DFT results

Within r2SCAN+rVV10, MoO2Cl2 adsorbed on fluorinated rutile GeO2(110), with 5.6 terminal F and 5.6 bridging F per nm² (coverage 0.93 per nm², intact) (remark: at best metastable, as a reacted form is lower in r2SCAN+rVV10) is found to have a shortest adsorbate-surface Mo(ads)···F(surf) contact (non-bonded) of 2.94 Å, a largest Mo-O bond length change, adsorbed minus free molecule of 0.006 Å and a largest Mo-Cl bond length change, adsorbed minus free molecule of 0.004 Å.